Calculated properties

a-InGaZnO$_4$ (cooling rate 3 K/ps), In atom (with a share of the trapped electrons; neighbours O at 2.14, 2.19, 2.26 and 2.43 Å; nearest metal Ga at 2.67 Å; 2.54 Å from the defect) at interstitial H (charge -1; as a hydroxyl; nearest metals Ga at 2.4 Å, In at 2.5 Å, Zn at 2.6 Å, In at 2.6 Å and Ga at 3.5 Å) by r²SCAN ΔSCF (remark: not checked against measurements; a learned potential made the glass; metals trap two of the electrons, and in HSE06 such forms are almost never as stable as charge +1; includes a lasting rearrangement of the glass; without the cell's charged background, about 0.2 eV higher per unit of positive charge) => core-level In 3d binding-energy shift (relative to its element's mean in the defect-free film) -0.09 eV